Task: estimate the r2SCAN+U result for YCu2O4 [C2/c].
Answer: cell volume per atom 10.9 Å³/atom

Task: estimate the HSE06 result for CaSn2S2 [P-3m1, trigonal].
Answer: theoretical energy band gap 0.90 eV